thermal atomic layer deposition of Rh on Rh(111) using [RhCl(CO)₂]2, O₃ and H₂, pulsed in that order, doses: 10 Pa for 2 s then 100 Pa for 10 s then 100 Pa for 10 s, with 5 s purges / a mean-field microkinetic model on optB88-vdW//rev-vdW-DF2 (worse than guessing on published processes) (remark: this model missed its lab check; the model has no sink for the precursor's carbon, so any that stays limits growth; self-limited growth) / net Rh growth per cycle at 100 °C: 3.4 atoms/nm² / net Rh growth per cycle at 200 °C: 4.5 atoms/nm²
thermal atomic layer deposition of RhSi from RhCl₃ and then SiH₂I₂ on the silicon-terminated RhSi(011) surface (MnP structure, b < a < c), doses: 10 Pa for 2 s then 100 Pa for 10 s, with 5 s purges / a mean-field microkinetic model on optB88-vdW//rev-vdW-DF2 (worse than guessing on published processes) (remark: this model missed its lab check; growth from the precursor alone may be false; saturation is unsure, as dense layers rebuild the surface; no growth of RhSi; that may be false, as this functional puts deposition too far uphill; not yet steady) / net Rh growth per cycle at 100 °C: 0.0069 atoms/nm² / net Si growth per cycle at 100 °C: 0.00 atoms/nm²